DFT results

When Mo single atom on pristine 1T-phase SnS2 monolayer, free-standing is calculated with RPBE on r2SCAN+rVV10 geometries (remark: not checked against measurements; a trap on the path costs more to leave; assumes that the spin changes freely), the Eb for penetration through the sheet, from the landing site is 1.13 eV.